Simulation summary

RPBE ΔSCF on r2SCAN+rVV10 geometries predicts that a surface Co atom (bonded to 9 Co, and to Ti of the adsorbate; 0.2 Å below the adsorbate-free surface's top heavy atom) beside intact adsorbed TiCl4 on bare Co(0001) (coverage 1.19 per nm²) (remark: its lab check passed, but had no case like this; about the mean of a spin-split line) has a core-level Co 2p3/2 binding-energy shift (relative to the substrate's own line) of 0.17 eV. r2SCAN ΔSCF on r2SCAN+rVV10 geometries predicts that a Co atom (bonded to H and 4 C, and to 3 Rh of the surface) of intact adsorbed CoCp2 on clean Rh(111) surface (coverage 1.01 per nm²) (remark: not checked against measurements; partly dissociated, with a bond stretched by over 18%; includes a rearrangement of the slab; about the mean of a spin-split line; may include a change of magnetic state; less sure for a transition metal in a compound) has a core-level Co 2p3/2 binding-energy shift (relative to Co bonded to 7 C in gaseous CoCp(CO)2, after adding the adsorbate-free surface's work function) of -3.32 eV and a final-state (screening) part of the Co 2p3/2 shift (relative to Co bonded to 7 C in gaseous CoCp(CO)2, after adding the adsorbate-free surface's work function) of -3.61 eV. r2SCAN ΔSCF on r2SCAN+rVV10 geometries gives a surface Co atom (bonded to 7 Si, and to I of the adsorbate; 0.5 Å below the adsorbate-free surface's top heavy atom; one of 2 alike) beside intact adsorbed HfI4 on bare CoSi2(111), ending in a Si-Co-Si trilayer (coverage 0.91 per nm²) (remark: its lab check passed, but had no case like this; at best metastable, as a reacted form is lower) a core-level Co 2p3/2 binding-energy shift (relative to the substrate's own line) of -0.24 eV, an initial-state part of the Co 2p3/2 shift (relative to the substrate's own line) of -0.09 eV and a final-state (screening) part of the Co 2p3/2 shift (relative to the substrate's own line) of -0.15 eV. r2SCAN ΔSCF on r2SCAN+rVV10 geometries predicts that a Co atom (in C11H10Co2O5; bonded to 5 C and Co, and to W of the surface) of the adsorbed product of the step CCTBA → CO* + C11H10Co2O5* (CCTBA dissociates at its Co-C bond) on clean W(110) surface (coverage 0.88 per nm²) (remark: not checked against measurements; the product may have lower forms; less sure for a transition metal in a compound) has a core-level Co 2p3/2 binding-energy shift (relative to Co bonded to 5 C and Co in gaseous CCTBA, after adding the adsorbate-free surface's work function) of -2.65 eV, an initial-state part of the Co 2p3/2 shift (relative to Co bonded to 5 C and Co in gaseous CCTBA, after adding the adsorbate-free surface's work function) of -0.31 eV and a final-state (screening) part of the Co 2p3/2 shift (relative to Co bonded to 5 C and Co in gaseous CCTBA, after adding the adsorbate-free surface's work function) of -2.34 eV.